Calculated properties

Formula & Theory & Remark & Electrical resistivity at 300 K from the Kubo-Greenwood formula [μΩ·cm] \\
\hline
amorphous molybdenum-tungsten-silicon-boron (34 at.% Mo, 16 at.% W, 10 at.% Si and 40 at.% B) & DFT-r2SCAN & a learned potential made the glass & 172 \\
amorphous nickel-tantalum-silicon alloy (61 at.% Ni, 29 at.% Ta and 10 at.% Si) & DFT-r2SCAN & a learned potential made the glass & 180 \\
amorphous Ti47Zr27Al26 & DFT-r2SCAN & a learned potential made the glass; some cells are partly ordered & 192 \\
amorphous W50Ir40Au10 & DFT-r2SCAN & a learned potential made the glass; some cells are partly ordered & 167 \\
amorphous tantalum-silicon-nitrogen (36 at.% Ta, 14 at.% Si and 50 at.% N) & DFT-r2SCAN & a learned potential made the glass & 680 \\
amorphous Ni52W36N12 & DFT-r2SCAN & a learned potential made the glass & 162 \\
amorphous tantalum-nickel-silicon alloy (76 at.% Ta, 12 at.% Ni and 12 at.% Si) & DFT-r2SCAN & a learned potential made the glass & 169 \\
amorphous tungsten-niobium-boron alloy (50 at.% W, 12 at.% Nb and 38 at.% B) & DFT-r2SCAN & a learned potential made the glass & 173 \\
amorphous nickel-titanium alloy (65 at.% Ni and 35 at.% Ti) & DFT-r2SCAN & a learned potential made the glass; some cells are partly ordered & 188 \\
amorphous nickel-boron alloy (64 at.% Ni and 36 at.% B) & DFT-r2SCAN & a learned potential made the glass & 146 \\
amorphous Ni50B40Mo10 & DFT-r2SCAN & a learned potential made the glass & 176 \\
a-Ni$_{5}$TaB$_{4}$ & DFT-r2SCAN & a learned potential made the glass & 178 \\
amorphous nickel-tungsten-boron alloy (50 at.% Ni, 38 at.% W and 12 at.% B) & DFT-r2SCAN & a learned potential made the glass & 145 \\